Computed values

Cs2InBrF4 in P4/mmm
functional: r2SCAN+rVV10
density: 4.73 g cm⁻³
cohesive energy per atom: 3.89 eV/atom

hexagonal dipotassium ditelluride in P6<sub>3</sub>/mmc
functional: r²SCAN
density: 3.32 g cm⁻³
energy above the convex hull of competing phases: 34 meV atom⁻¹
cohesive energy per atom: 2.54 eV/atom
N(E<sub>F</sub>): 0.70 per eV per atom

Cs2AlH5 in I4mm
functional: r²SCAN
density: 3.01 g cm⁻³
energy above the convex hull of competing phases: 15 meV atom⁻¹
cohesive energy per atom: 2.39 eV/atom

hexagonal potassium lanthanum sulfide in P6<sub>3</sub>/mmc
functional: r²SCAN
electronic contribution to the dielectric constant: 4.38